DFT results

Zr2Ni2Sb [No. 127] by HSE06 (remark: doubtful: it includes the strain energy of another functional's geometry) → formation energy from the elements -0.7 eV per atom
TaFe4Al3 [No. 123] by r²SCAN → formation energy from the elements -0.1 eV per atom
Sc4Pd2Ag [No. 166] by PBEsol → formation energy from the elements -0.5 eV per atom
GaAl2P2Sb [No. 119] by PET-OMat-S (machine-learned potential) → formation energy from the elements -0.3 eV per atom